IrCo₃Fe₂Ti₆ (No. 107) by r2SCAN (remark: doubtful: the reference from which the result counts may be unsound) => energy of mixing from Ti3FeIr2 and Ti3FeCo2 in the P4/mmm structure -29.58 meV/atom
AlAu₆Pd₂ (100) (No. 12), t_film = 21.1 Å by HSE06 (remark: doubtful: it includes the strain energy of another functional's geometry) => surface energy 0.97 J/m²
cupric molybdate-III, Co_Cu, 1 out of 4 by HSE06 (remark: not the ground state; doubtful) => calculated widest gap near the Fermi level 2.135 eV
Y₃PTe₂ (101̄0) (No. 164), t_film = 14.3 Å by PBEsol => surface energy 1.17 J/m²
Pt₃MnSb₈ (0001) (No. 148), t_film = 3.7 Å by r2SCAN (remark: not the ground state; doubtful: it includes the strain energy of another functional's geometry) => surface energy 0.58 J/m²
CdPb₂SeTe₂ (No. 44) by PET-OMat-S (machine-learned potential) => lowest optical phonon at the zone centre (negative if imaginary) -28.32 cm⁻¹
TiZr₃S₈ (No. 166) by r2SCAN+D3(BJ) => volume 22.4 Å³ per atom
Ga₂AlIn₂P₄As (No. 8) by PBEsol+D3(BJ) => mean electron effective mass 0.09 electron masses
In₂Cu₃Pd₄ (No. 12) by r2SCAN => mean distance from In to its 12 nearest neighbours 2.781 Å
AlSc₂N₃ (No. 11) by r2SCAN => lattice constant a 5.348 Å, lattice constant b 3.082 Å, lattice constant c 7.550 Å, density 4.241 g/cm³, mean distance to the nearest neighbour 2.141 Å, β of the conventional cell 90.50 °
MnFe2Ni (P4mm), (110) surface, 6.9 Å film by HISS => net magnetic moment 2.67 μB per atom
VSnS4 (P21/c) by PBEsol => formation energy -0.51 eV per atom
Zn₃BeNaP₃ (No. 8) by PBEsol => energy of mixing from NaBe4P3 and NaZn4P3 in the R-3m structure 34.03 meV/atom
B2 AlPd by r2SCAN => calculated band gap 0.00 eV
SrCu2O3 (Cmmm), F substituting for O (3-fold site), 16.7% F by r2SCAN => density of states within about 0.4 eV of the Fermi level 0.304 states/eV per atom
Hg₅CdS₂Se₂Te₂ (No. 5) by MS2 (remark: doubtful: it includes the strain energy of another functional's geometry) => energy of mixing from Cd3SSeTe and Hg3SSeTe in the Imm2 structure -10.06 meV/atom
fergusonite lanthanum orthoniobate (No. 15), Ba_La, 1 out of 4 by PET-OMat-S (machine-learned potential) => substitution energy 4.24 eV
GaRhIrTi (No. 119), V_Ga⁰, 32-atom host supercell by rev-vdW-DF2 => density of states within about 0.4 eV of the Fermi level 0.360 states/eV per atom
Fe₁₃Si₂ (No. 12) by HSE06 => calculated band gap 0.00 eV
Al₂NiPd₃Zr₂ (No. 156) by MACE-MPA-0 (machine-learned potential) => elastic constant C44 53.22 GPa, Poisson's ratio (Hill average) 0.323, longitudinal speed of sound in a polycrystal 5.347 km/s, transverse speed of sound in a polycrystal 2.734 km/s, elastic Debye temperature 356.3 K
Sr₂Cs₂PAs (No. 99), Si_As, with 25% silicon by PBEsol+SOC => net spin moment of the cell 0.995 μB, largest orbital moment on one atom, in size 0.000 μB
Ca3STe2 (P63/mmc), (10-10) surface, 7.3 Å film by sX-LDA (remark: doubtful: the cells may differ in a second way, such as a distortion that only some of them made, so their differences needn't come from the stated change) => calculated smallest direct gap 0.837 eV
KCl2 (C2/m) by r2SCAN => formation energy -1.52 eV per atom
V₂Ti (No. 227), Vac_Ti⁰, 24-atom host supercell by optB88-vdW => density of states within about 0.4 eV of the Fermi level 1.510 states/eV per atom
Ru3PtNi2 (Pmma), (100) surface, 5.6 Å film by HSE06 => work function 4.81 eV
chalcopyrite-type zinc germanium diphosphide, Au_Ge, 1 out of 8 by r2SCAN (remark: doubtful) => substitution energy 2.03 eV
SrUO4 (R-3m), (11-20) surface, 5.8 Å film by HSE06 => calculated smallest direct gap 3.350 eV
SnAg₂BaTe₂SSe (No. 1) by PBEsol => formation energy -0.61 eV per atom
MnFeSi4 (P4/mmm), Ga substituting for Si (next to 4 Mn and 1 Si), 1 in 36 by r2SCAN+rVV10 (remark: doubtful: it includes the strain energy of another functional's geometry) => substitution energy 0.16 eV
La2Pd3InSn4 (P-4m2), neutral In-on-Sn antisite (site 1 of 3), 30-atom cell, from the pure elements by PET-MAD-S 1.6 (machine-learned potential) => formation energy 0.02 eV
Nb₃Ti₃Si₄ (No. 38), Mn_Ti (6-fold site), 1 out of 9 by PBEsol => density of states within about 0.4 eV of the Fermi level 0.462 states/eV per atom, spin polarisation near the Fermi level 13.10 %, net spin moment of the cell 1.739 μB, largest spin moment on one atom 2.030 μB
K₂Rb₄AsP (No. 12) by SG4 => density of states within about 0.4 eV of the Fermi level 0.784 states/eV per atom, energy of mixing from Rb2KAs and Rb2KP in the P63/mmc structure 0.760 meV/atom